When interstitial Pd in Si2CN4 in Aea2 is calculated with DD-RSH-CAM, the minimum Pd–C interatomic distance in charge state -4 is 1.97 Å.